Simulation summary

With r2SCAN+rVV10, we obtain for PuCl₂ (P4₂/mnm) a density ρ of 5.76 g cm⁻³, a formation energy with respect to competing phases of 99 meV/atom and an E_coh of 4.35 eV atom⁻¹.
Calculations on LuPd₂Au (I4/mmm) with DFT-r2SCAN yield a density ρ of 13.93 g cm⁻³, an E_coh of 4.85 eV atom⁻¹ and a density of states at the Fermi level of 0.253 per eV per atom.
Measurements on AlPO4 (berlinite, P3121) find a density of 2.57 g/cm³. With r2SCAN+rVV10, we obtain for aluminum orthophosphate (AlPO₄) (C2/c) a density ρ of 2.74 g cm⁻³ and an E_coh of 5.98 eV atom⁻¹.
Calculations on Ho₃SbO₃ (C2/m) with DFT-r2SCAN yield a density ρ of 8.72 g cm⁻³ and a formation energy with respect to competing phases of 37 meV/atom.
With r2SCAN+rVV10, we obtain for RbLiMg₂Te₃ (P3m1) a density ρ of 3.77 g cm⁻³, a formation energy with respect to competing phases of 56 meV/atom and an E_coh of 3.06 eV atom⁻¹.
With DFT-r2SCAN, we obtain for RbLiGeO₃ (P2₁) a density ρ of 3.83 g cm⁻³, a formation energy with respect to competing phases of 49 meV/atom and an E_coh of 4.42 eV atom⁻¹.
Calculations on CaTiN2 (P63/mmc) with DFT-r2SCAN yield a density ρ of 4.20 g cm⁻³ and an E_coh of 5.67 eV atom⁻¹.
With r2SCAN+rVV10, we obtain for MgMnI₅ (Cm) a density ρ of 4.91 g cm⁻³, a formation energy with respect to competing phases of 91 meV/atom, an E_coh of 2.57 eV atom⁻¹ and a density of states at the Fermi level of 0.59 per eV per atom.
Calculations on lithium hexathiohypodiphosphate (Li₄P₂S₆) (P-31m) with DFT-r2SCAN yield a density ρ of 2.22 g cm⁻³, a formation energy with respect to competing phases of -40 meV/atom and an E_coh of 3.59 eV atom⁻¹.
Calculations on TlAsSe₂ (R-3m) with r2SCAN+rVV10 yield a density ρ of 7.18 g cm⁻³, a formation energy with respect to competing phases of 42 meV/atom and an E_coh of 2.95 eV atom⁻¹.
With r2SCAN+rVV10, we obtain for Ca2Zn2Br (R-3m) a density ρ of 3.85 g cm⁻³, an E_coh of 2.73 eV atom⁻¹ and a density of states at the Fermi level of 0.433 per eV per atom.
Calculations on ZrGeO4 (I41/amd) with DFT-r2SCAN yield a density ρ of 5.35 g cm⁻³, a formation energy with respect to competing phases of 20 meV/atom and an E_coh of 6.27 eV atom⁻¹.
Calculations on Rh₂ZrGa (Fm-3m) with DFT-r2SCAN yield a density ρ of 9.78 g cm⁻³, a formation energy with respect to competing phases of 41 meV/atom and a density of states at the Fermi level of 0.91 per eV per atom.
Calculations on CsNaLi₃Cl₅ (Amm2) with DFT-r2SCAN yield a density ρ of 2.44 g cm⁻³, a formation energy with respect to competing phases of 36 meV/atom and an E_coh of 3.38 eV atom⁻¹.
With DFT-r2SCAN, we obtain for Ca5Zr3F22 (P21212) a density ρ of 4.06 g cm⁻³, a formation energy with respect to competing phases of -23 meV/atom and an E_coh of 5.74 eV atom⁻¹.
With DFT-r2SCAN, we obtain for V₃Sn (Cmcm) (spin polarization neglected) a density ρ of 7.42 g cm⁻³, an E_coh of 4.43 eV atom⁻¹ and a density of states at the Fermi level of 0.631 per eV per atom.
With r2SCAN+rVV10, we obtain for Sb₂SiPO₈Te(PO₄) (P2₁/m) a density ρ of 4.57 g cm⁻³, a formation energy with respect to competing phases of 64 meV/atom and an E_coh of 5.02 eV atom⁻¹.
In the lab, BeO (P63mc) shows a density of 3.01 g/cm³ (α) and a cohesive energy of 1183.1 kJ/mol (298.15 K, enthalpy of atomisation at 298 K). With DFT-r2SCAN, we obtain for wurtzite BeO (P63mc) a density ρ of 3.03 g cm⁻³, a formation energy with respect to competing phases of -2964 meV/atom and an E_coh of 6.30 eV atom⁻¹.
With DFT-r2SCAN, we obtain for NaSrHg₂ (P4/mmm) a density ρ of 7.61 g cm⁻³, a formation energy with respect to competing phases of 40 meV/atom, an E_coh of 1.34 eV atom⁻¹ and a density of states at the Fermi level of 0.65 per eV per atom.
Calculations on NaZn₄Sb₃ (P6₃/mmc) with DFT-r2SCAN yield a density ρ of 5.41 g cm⁻³, a formation energy with respect to competing phases of 37 meV/atom, an E_coh of 1.99 eV atom⁻¹ and a density of states at the Fermi level of 0.12 per eV per atom.
Experiment gives IrAsTe (pyrite type, Pa-3) a density of 11.19 g/cm³ (298 K, X-ray density). With DFT-r2SCAN, we obtain for IrAsTe (P2₁3) a density ρ of 10.98 g cm⁻³, a formation energy with respect to competing phases of -52 meV/atom and an E_coh of 4.59 eV atom⁻¹.
With DFT-r2SCAN, we obtain for RbNaSiO₃ (Pc) a density ρ of 3.38 g cm⁻³, a formation energy with respect to competing phases of 27 meV/atom and an E_coh of 5.00 eV atom⁻¹.
With DFT-r2SCAN, we obtain for PaPtCd (P-62m) a density ρ of 13.85 g cm⁻³, a formation energy with respect to competing phases of 72 meV/atom, an E_coh of 5.01 eV atom⁻¹ and a density of states at the Fermi level of 0.76 per eV per atom.
With DFT-PBE, we obtain for Zr₂MoTc₃ (P6₃/mmc) a density ρ of 9.05 g cm⁻³, a formation energy with respect to competing phases of 16 meV/atom, an E_coh of 6.84 eV atom⁻¹ and a density of states at the Fermi level of 1.19 per eV per atom.